First-principles data

crystal  space group  theory  result
MnMgSi  No. 129  r2SCAN meta-GGA  N(E) within ~0.4 eV of E_F 0.513 states/eV per atom; spin polarization near E_F -15.93 %; largest local magnetic moment (spin contribution) 2.665 Bohr magnetons
Bi3SbS3Te3  Cm  rVV10  calculated largest energy gap near the Fermi level 0.461 eV; calculated gap between the highest occupied and lowest unoccupied levels 0.461 eV